crystal; symmetry; system; functional; remark; result
a-Si:H with 10 at.% H (H₁₂Si₁₀₈ model); -; reaction Si-Si + HCl → Si-Cl + H-Si of one molecule with one Si-Si bond, at one 2.43 Å bond picked for a low product, with the attacked Si bonded to 4 Si, and the leaving Si to 4 Si at angles of 62°, 91° and 119° to the bond; r²SCAN+rVV10; "a learned potential made the glass; some cells of the glass have a lower form; the molecule falls apart with no barrier"; ΔZPE of reaction (vs. free molecule + bare glass) 0.07 eV
the gas-phase protolysis Mo(N(CH3)2)4 + (CH3)2NNH2 → Mo(CH3N(CH3)NH)(N(CH3)2)3 + HN(CH3)2; -; -; PW6B95-D3(BJ)//ωB97X-D3(BJ); the same calculation in ωB97M-V missed its lab check on transition metals' reaction enthalpies; ΔH of reaction at 298 K -6.4 kJ/mol
H_i near the o-Hf₀.₅Zr₀.₅O₂(100)/a-SiO₂ interface; -; z = 1.8 Å into a-SiO₂ (z = 0 at interface 1), nearest bonded atoms 1 O at q = +1 and 1 Si at q = -1; HSE06; "one site in one model; its depth differs with its charge; this method missed its lab check; includes rebonding"; total mass-weighted displacement, +1/-1 7.8 amu^½ Å
N on O's site near the interface of amorphous HfO2 on amorphous SiO2; -; 0.7 Å into the amorphous HfO2 from interface 1, at a site bonded to 1 Hf + 1 Si, Fermi level at the VBM of amorphous HfO2, against N2 molecules and O2 molecules; r2SCAN; "one site in one model; not checked against measurements"; "formation energy of the defect with charge q = +1 4.67 eV; formation energy of the defect with charge q = 0 5.38 eV; formation energy of the defect with charge q = -1 6.22 eV"
MgO (magnesium oxide); -; technetium on the magnesium site, total magnetic moment 3 μB for q = +2 and 2 μB for q = +1; r2SCAN; such values missed their lab check; "free-to-bound emission linewidth at 0 K (electron capture in charge state +2) 0.70 eV; emission linewidth at 0 K for hole capture by the +1 charge state 0.70 eV"
amorphous Ga2O3; -; "Ga atom (neighbours O at 1.82, 1.88 and 1.92 Å; H at 1.54 Å; nearest metal Ga at 3.15 Å; 1.54 Å from the defect) at an O vacancy holding one H (charge -1; as H on metal; the missing O was bonded to 3 Ga; nearest metals Ga at 1.7 Å, Ga at 1.9 Å, Ga at 2.1 Å, Ga at 3.1 Å and Ga at 3.3 Å)"; r2SCAN; "not checked against measurements; a learned potential made the glass; metals trap two of the electrons; includes a lasting rearrangement of the glass; without the cell's charged background, about 0.2 eV higher per unit of positive charge; with the core hole its sign may differ"; "initial-state Ga 1s core-level binding energy shift relative to the Ga average in the defect-free film -0.18 eV; initial-state gallium 1s core-electron binding energy minus that of the same atom without the defect -0.17 eV"
AlSc; Pm-3m; palladium diffusing by the vacancy mechanism, substituting for Sc, as a complex with a vacant Sc site; optB86b-vdW on r²SCAN geometries; "not checked against measurements; may not be converged with the cell's size"; Eb(solute–vacancy), with Eb > 0 for attraction 0.07 eV
AlN (aluminum nitride); -; yttrium on the aluminum site adjacent to silicon on the aluminum site, charge state -1, C1 symmetry; RPBE at r²SCAN's lattice; -; average Si–N bond length over 3 bonds to the defect Si 1.836 angstrom
TiN (100) (bare starting surface, added chlorine coverage 5.6 nm⁻²); -; recoil ejection of TiCl from the surface, 8.294 eV center-of-mass recoil of TiCl along the outward normal, with its Ti atom 2.25 Å below the highest atom and 5 Ti-N bonds to the substrate, cell area 0.71 nm², T = 0 K, one trajectory; r²SCAN molecular dynamics; -; Ek of TiCl normal to the surface (t = 157.31 fs) 0.63 eV
borophosphosilicate glass (Si₂₈B₆P₄O₇₅, B:P:Si = 3:2:14); -; reaction Si-O + H2S → Si-SH + H-O of one molecule with one Si-O bond, attack at Si 4-fold coordinated by O, leaving O linked to 1 B and 1 Si with a 140° bond angle, one 1.6 Å bond chosen for low product energy; transition-state theory on r²SCAN+rVV10; "not checked against measurements; the glass is a bond-switching model; no tunnelling or back reaction"; log10 of the attempt frequency in s⁻¹ at 900 °C, including the zero-point energy factor 11.9
monoclinic HfO₂(001) sandwiched between TiN(111) electrodes; -; "Ti atom (bonded to 3 N at 2.01 to 2.10 Å and 2 O at 2.02 to 2.19 Å; 2.0 Å from the defect's centre; in the electrode's outer plane) at an O vacancy (0.9 Å outside the electrode's outer plane) in a stack"; r²SCAN ΔSCF; "atoms' shifts narrowly missed their lab check; one small model of the interface"; "Ti 2p3/2 XPS peak position in binding energy (EF = 0, calibrated to one measured peak) 454.70 eV; shift in the titanium 2p binding energy from its average in the interior of the electrode in the structure without the defect -0.51 eV"
near-interfacial nitrogen vacancy in the Si₃N₄/GaN(1-100) system; -; z = 3.5 Å into a-Si₃N₄ (z = 0 at interface 2), bonding neighbors: 3 Si; HISS; "one site in one model; one charge is only metastable; the same calculation in HSE06 missed its lab check"; +1/0 CTL relative to the GaN VBM 4.07 eV
zinc-blende ZnSe; F-43m; P on Se's site, net spin 1 μB at charge 0 and 0 μB at charge -1; r2SCAN; "depends on the cell's size; such values missed their lab check"; "reorganisation energy λ for q = 0, starting at the q = -1 equilibrium geometry 0.09 eV; Huang–Rhys factor for lattice relaxation after the charge-state change -1 → 0, evaluated in charge state 0 4.2; ħΩ (charge 0, 0/-1 configuration coordinate) 13 meV; reorganisation energy λ for q = -1, starting at the q = 0 equilibrium geometry 0.11 eV; Huang–Rhys factor for lattice relaxation after the charge-state change 0 → -1, evaluated in charge state -1 5.0; ħΩ (charge -1, 0/-1 configuration coordinate) 17 meV"
anatase TiO₂(001) surface carrying 4.7 terminal OH groups per nm²; -; "band of the Ti-O stretch of OH bonded to Ti (mixed with the bend of OH bonded to Ti; torsion of OH bonded to Ti; the higher in wavenumber of 2 such; 4 modes per cell), A_cell = 1.3 nm²"; PBEsol; "not checked against measurements; the real surface's full reconstruction is left out"; infrared intensity per cell for polarization perpendicular to the surface 130 km/mol
Si2N2O; Cmc21; Zr migration by the interstitial mechanism, path: the lowest for long-range travel along one line, charge +2; PBEsol; not checked against measurements; "diffusion barrier 1.26 eV; migration volume (positive if pressure raises the barrier) 4.1 Å^3"
IrCl(CO)₃(ads) → IrCl(CO)₂(ads) + CO(ads) on Al-covered Ir(111), initial Al coverage 11.6 atoms nm⁻²; -; lateral cell area: 1.03 nm²; harmonic transition-state theory on rev-vdW-DF2; "this method missed its lab check on clean surfaces' barriers; the surface itself rearranges; an adsorbed state may be short-lived; it may split as it lands; the search may have missed a lower arrangement of the layer; the path may rise further; only an estimate, as no saddle converged; may be too fast, as any rise to the separated fragments isn't counted; further bonds break past the saddle"; "log10 of the forward rate constant in s⁻¹ at 200 °C -9.6; log10 of the forward rate constant in s⁻¹ at 300 °C -5.8; log10 of the forward rate constant in s⁻¹ at 400 °C -3.1"
monoclinic hafnia; P2₁/c; tin on the hafnium site adjacent to tin on the hafnium site, charge -1, spin 1/2, about C1 symmetry, nucleus: O with 2 Hf at 2.02 to 2.10 Å and 1 Sn at 2.09 Å, 2.09 Å from the atom with the most spin; PBEsol on HSE06 geometries; this charge is never the stable one; "¹⁷O hyperfine coupling (Axx + Ayy + Azz)/3 -57.1 MHz; A_dip(¹⁷O) (A∥ = A_iso + 2A_dip) -8.25 MHz; oxygen-17 quadrupole coupling constant (QCC) -2.80 MHz; Voronoi atomic spin population ρ 0.058 electrons"
amorphous Ga-Zn mixed oxide with a molar Ga-to-Zn ratio of 1:2; -; "H atom (neighbours Ga at 1.59 Å (which has 3 O), Zn at 1.74 Å (3 O); nearest O at 2.35 and 2.52 Å) at interstitial H (charge -1; as H on metal; nearest metals Ga at 1.6 Å, Zn at 1.7 Å, Zn at 2.8 Å, Ga at 3.1 Å and Zn at 3.4 Å)"; r2SCAN; "such values missed their lab check, which had only other elements; a learned potential made the glass; usually not the lowest form at this charge; includes a lasting rearrangement of the glass"; "²H NMR quadrupolar coupling parameter C_Q 0.073 MHz; asymmetry parameter η of the electric field gradient tensor 0.41"
CH₃N(CH₃)CH₂C(CH₃)O adsorbate on delta-Ni₂Si(100) indexed with b < a < c, Ni termination, precovered with Si at 15.3 nm⁻²; -; lateral cell area: 1.05 nm²; r²SCAN+rVV10//rev-vdW-DF2; "the same calculation in rev-vdW-DF2 missed its lab check on clean surfaces; the surface itself rearranges"; "adsorbate binding energy (negative = attractive) -2.39 eV; change in adsorption energy relative to the clean surface (positive = weaker binding) -0.04 eV"
GaAs (gallium arsenide); -; silicon on the gallium site adjacent to oxygen on the arsenic site, charge 0, Cs symmetry, local vibrational mode: the highest of 4, shared by the defect's O and Si; r2SCAN; -; "²⁸Si→³⁰Si isotope shift of the harmonic frequency for the defect's Si atom -10.0 cm⁻¹; isotopic shift in harmonic frequency when the defect's ¹⁶O is replaced by ¹⁸O -32.9 cm⁻¹"
phosphosilicate glass with one P to eight Si (modelled as Si32P4O74); -; reaction P-O + CH3OH → P-OCH3 + H-O of one molecule with one P-O bond, at one 1.56 Å bond picked as typical, with the attacked P bonded to 4 O, and the leaving O to 1 P and 1 Si at an angle of 144° to the bond; r²SCAN+rVV10; the glass is a bond-switching model; "ΔZPE of the pre-reaction complex (vs. free molecule + bare glass) 0.07 eV; ΔZPE of reaction (vs. free molecule + bare glass) 0.08 eV"
activated complex in the gas-phase protolytic reaction between MoHCl₃ and H₂ that yields MoH₂Cl₂ and HCl; -; on the triplet surface; ωB97X-D3(BJ); -; "absolute value of the imaginary frequency 599 cm⁻¹; additional inter-reactant Mo–H bond distance 1.99 angstrom; MBO(Mo–H) for the additional bond between reactants 1 and 2 0.19; sum of Hirshfeld charges on the atoms of the first reactant -0.02 e; net unpaired spin population on the atoms from the first reactant 1.97"
amorphous In-Zn mixed oxide with a molar In-to-Zn ratio of 1:5; -; "Zn atom (bonded to 4 O; 3.84 Å from the defect) at an O vacancy (charge 0; the missing O was bonded to 4 Zn; nearest metals Zn at 1.7 Å, Zn at 1.7 Å, Zn at 1.8 Å, Zn at 2.4 Å and Zn at 3.2 Å)"; r2SCAN; "not checked against measurements; a learned potential made the glass; with the core hole its sign may differ"; "initial-state Zn 1s core-level binding energy shift relative to the Zn average in the defect-free film 0.19 eV; initial-state zinc 1s core-electron binding energy minus that of the same atom without the defect 0.03 eV"
GaP (gallium phosphide); -; chlorine on the phosphorus site, total magnetic moment 1 μB for q = +1 and 0 μB for q = 0; DD-r²SCAN; one charge is never the lowest (negative U); "offset ΔQ of the potential energy curve minima for charge states +1 and 0 12.50 amu^½ Å; maximum atomic displacement between charge states +1 and 0 0.93 angstrom"